First-principles data

SrMnO3 [Pm-3m]; r2SCAN; strain at the best match to Ni(001) that keeps its symmetry: 8.2 %; smallest cell that fits Ni(001) within 2%: 163 Å²; strain at the best simple match to Ni(001) that keeps its symmetry: 8.2 %; strain at the best simple match to Ni(001): 8.2 %